Computed values

## freestanding (1̄11)-oriented monoclinic ZrO₂ (P21/c) thin film with a thickness of 6 cation layers, zinc doping in the outermost cation plane, 1 Zn in place of Zr plus 1 O vacancy per 44 Å², bare surfaces
r2SCAN on r2SCAN+rVV10 geometries results
remark: not checked against measurements
solution energy, taking up wurtzite ZnO and giving off monoclinic ZrO₂: 0.411 eV per Zn
doping-induced change in the vacuum level difference (dopant-side surface minus opposite surface): 0.08 eV

## free-standing rock-salt (Fm-3m) MgO(100) slab with 7 cation layers, unpassivated slab, 3×3 in-plane supercell, 1 Zn in place of Mg per 79 Å², dopants mid-slab
r2SCAN+rVV10 results
remark: not checked against measurements
solution energy (taking up wurtzite ZnO and giving off rock-salt MgO): 0.131 eV per Zn
magnitude of the doping-induced change in the vacuum-level step: 0.00 eV

## a free-standing (101) film of 6 cation layers cut from anatase (I41/amd) TiO2, 2×1 cell, bare, doped with 1 Zn for Ti and 1 O vacancy per 39 Å² cell, dopants in the second cation layer
r2SCAN+rVV10 results
remark: not checked against measurements
solution energy (taking up wurtzite ZnO and giving off rutile TiO2): 1.704 eV per Zn
doping-induced change in the vacuum level difference (dopant-side surface minus opposite surface): -0.32 eV